Calculated properties

R-niobium pentoxide(010) surface, 7.6 Å film | r2SCAN+D3(BJ) | ionisation energy: 6.82 eV; vs measured: Nb2O5 (phase not stated): ionisation energy = 7.79 eV